Computed values

Within rigid-ion Morse (force field), Ruddlesden-Popper Sr2SnO4 in I4/mmm (-3% uniaxial strain along [110]) is found to have a mean atomic volume of 14.8 Å³ per atom. Within r²SCAN+rVV10, tetragonal Li₂WS₄ in I-42m is found to have a mean atomic volume of 24.1 Å³ per atom. Within DFT-PBEsol, tetragonal TaV₂Nb₂Si₁₀ in I4/mmm is found to have a mean atomic volume of 13.7 Å³ per atom. orthorhombic CdZn₂SSe₂ in Imm2 was studied in DFT-PBEsol, where its mean atomic volume equals 23.1 Å³ per atom. Within DFT-PBEsol, Ni3Fe2Co3 in Pm (remark: doubtful: the run may have ended in a false, metastable or unconverged electronic or spin state) is found to have a mean atomic volume of 10.3 Å³ per atom. Within DFT-PBEsol, tetragonal RhPd₄Zn₅ in P4/mmm is found to have a mean atomic volume of 13.6 Å³ per atom. Within PET-OMAD-S (machine-learned potential), monoclinic B₆As₅Sb in Cm is found to have a mean atomic volume of 14.3 Å³ per atom. orthorhombic In₂BiSe in Imma was studied in DFT-r2SCAN, where its mean atomic volume equals 28.0 Å³ per atom. trigonal TiZrSnSe₆ in P312 was studied in r²SCAN+rVV10, where its mean atomic volume equals 25.1 Å³ per atom. Within r²SCAN+rVV10, orthorhombic germanium monoxide in Cmce is found to have a mean atomic volume of 14.6 Å³ per atom. Pb3HgTe4 in P4/mmm (at 2 GPa) was studied in PET-MAD-S 1.6 (machine-learned potential), where its mean atomic volume equals 32.1 Å³ per atom. orthorhombic ordered Hf₁.₅Ti₂.₅Zn in Amm2 was studied in PET-OMat-S (machine-learned potential), where its mean atomic volume equals 18.3 Å³ per atom. Within MACE-MPA-0 (machine-learned potential), Ta2TiCo9 in R3m is found to have a mean atomic volume of 12.1 Å³ per atom. tetragonal Fe₂NiPd in P4/nmm was studied in PET-OMat-S (machine-learned potential), where its mean atomic volume equals 12.5 Å³ per atom. Within PET-MAD-S 1.6 (machine-learned potential), orthorhombic TiIr₂ in Cmmm is found to have a mean atomic volume of 14.5 Å³ per atom. Within DFT-HSE06, KAt in F-43m is found to have a mean atomic volume of 68.2 Å³ per atom.